Computed values

| compound | system | functional | remark | result |
|---|---|---|---|---|
| hydrogenated amorphous carbon (a-C:H) with 36% H (modelled as C96H54) | one NO molecule, at one cell's bottleneck, centred 1.7 Å from the nearest atom of the undisturbed glass, closest contact N to H 1.81 Å, at the transition state | r²SCAN+rVV10 | the glass is a bond-switching model; the search can miss sites where the gas takes an electron or reacts | net Bader charge on the molecule -0.12 e; on-molecule spin as a fraction of the free-molecule spin (S/S_free) 0.96; molecular bond length 1.173 Å; greatest distance moved by any atom of the glass 0.21 Å; strain energy stored in the glass 0.24 eV |
| compacted amorphous SiO2 | one N2 molecule, most stable site in a single supercell, center 2.89 Å from the nearest unperturbed host atom, shortest guest–host distance d(N–O) = 2.78 Å, static | r²SCAN+rVV10 | the glass is a bond-switching model | net Bader charge on the molecule -0.01 e; molecular bond length 1.113 Å; greatest distance moved by any atom of the glass 0.06 Å; strain energy stored in the glass 0.01 eV |
| a-SiOCN containing 11 at.% H (Si40O40N18C10H14 cell) | one CO molecule, at one cell's bottleneck, in a ring of 9 Si, 2 C, 4 N and 3 O atoms, centred 1.94 Å from the nearest atom of the undisturbed glass, closest contact C to H 2.32 Å, at the transition state | r²SCAN+rVV10 | the glass is a bond-switching model; for the intact gas, which may also react with the glass | net Bader charge on the molecule -0.07 e; molecular bond length 1.143 Å; greatest distance moved by any atom of the glass 1.38 Å; strain energy stored in the glass 0.47 eV |